DFT results

crystal; system; functional; remark; E_B(Mg 2p3/2) (adsorbate-free surface E_vac = 0, calibrated to one experimental line) [eV]
bare MgO(100); "surface Mg atom (bonded to 5 O, and to C of the adsorbate; level with the adsorbate-free surface's top heavy atom) beside intact adsorbed hexafluoroacetylacetone (enol), coverage 0.71 per nm²"; HSE06 ΔSCF on r2SCAN+rVV10 geometries; "its lab check passed, but had no case like this; its calibration, in a metal, may not carry over; at best metastable, as a reacted form is lower; a bond of the surface opens"; 53.71